Simulation summary

Q: What does r2SCAN meta-GGA give for eta-Hf3N2 in R-3m?
A: The electron work function of the most easily formed surface with its most stable termination in the nitrogen-rich limit is 3.27 eV.

Q: What does r2SCAN meta-GGA give for HfTi4N4 in I4/m?
A: The electron work function of the most easily formed surface with its most stable termination in the nitrogen-rich limit is 2.80 eV.

Task: estimate the r2SCAN meta-GGA result for B1 hafnium nitride.
Answer: electron work function of the most easily formed surface with its most stable termination in the nitrogen-rich limit 2.11 eV